First-principles data

## CoIrNb [#194], +2.4% [11-20] uniaxial strain
r2SCAN meta-GGA results
remark: without LO-TO splitting
highest phonon wavenumber at q = 0 (without LO–TO splitting): 248 1/cm

## AuKCsP [#11], pressure: 4 GPa
DFT (PBEsol) results
remark: doubtful
static ε<sub>r</sub>: 12.6

## WCd<sub>2</sub>MgO<sub>6</sub> [#146]
HSE06 hybrid DFT results
volume: 11.6 Å3/atom

## Pd<sub>3</sub>Pt<sub>2</sub> [#139], (110) biaxial strain, ε = +0.5%
DFT (PBEsol) results
lowest optical phonon frequency at Γ (imaginary shown as negative): 64.94 1/cm

## Zr<sub>3</sub>MgN<sub>4</sub> [#139]
DFT-LDA results
DOS near E<sub>F</sub> (about ±0.2 eV): 0.215 states/eV per atom

## ordered In<sub>0.4</sub>Ga<sub>0.6</sub>Sb [#44]
PET-OMat-S (machine-learned potential) results
modulus of rigidity (Hill average): 22.75 GPa
VRH-averaged elastic modulus E: 57.34 GPa
VRH Poisson's ratio: 0.260
empirical Vickers hardness estimate: 3.436 GPa
polycrystalline P-wave velocity: 3.622 km/s
speed of sound (shear waves, polycrystal): 2.063 km/s

## AlB2-type tantalum diboride [#191], +2.4% (10-10) biaxial strain, out-of-plane dimension fixed
SCAN results
calculated VBM–CBM gap: 0.00 eV
measured: unstrained TaB2 (P6/mmm): band gap 0 eV (metallic, no gap)

## ordered PbGe<sub>0.75</sub>Sn<sub>0.25</sub> [#156]
DFT-LDA results
stiffness matrix element C33: 80.83 GPa
stiffness matrix element C44: 17.83 GPa
VRH Poisson's ratio: 0.314
polycrystalline P-wave velocity: 2.947 km/s
speed of sound (shear waves, polycrystal): 1.534 km/s
Debye temperature (elastic): 163.2 K

## PbSrNa<sub>2</sub>I<sub>6</sub> [#146]
r2SCAN meta-GGA results
ρ: 4.351 g/cm^3
mean NN distance: 3.195 angstrom
lattice parameter along the a axis: 8.108 angstrom
unit cell dimension c: 22.17 angstrom
average nearest-neighbor distance at the 6-coordinate Pb site: 3.253 angstrom

## VCu<sub>2</sub>KO<sub>4</sub> [#121]
SOGGA11 results
directionally averaged hole effective mass (harmonic mean): 1.288 mₑ

## Au<sub>3</sub>In<sub>2</sub>As<sub>5</sub> [#160], lattice parameters set to In<sub>2</sub>Au<sub>3</sub>Sb<sub>5</sub> values
HISS results
calculated VBM–CBM gap: 0.00 eV

## Zn<sub>6</sub>AgPt [#187]
HSE12s+SOC results
volume: 14.9 Å3/atom

## NiTl<sub>2</sub>Br<sub>5</sub> [#107]
HSE06 hybrid DFT results
remark: doubtful
directionally averaged hole effective mass (harmonic mean): 0.651 mₑ

## GaHfSb [#129]
r2SCAN+SOC results
volume: 21.3 Å3/atom

## ordered CuBTe<sub>1.5</sub>S<sub>0.5</sub> [#5]
PET-OMat-S (machine-learned potential) results
K<sub>0</sub>: 77 GPa

## AlCoRuMn [#216]
DFT (PBEsol) results
volume: 12.1 Å3/atom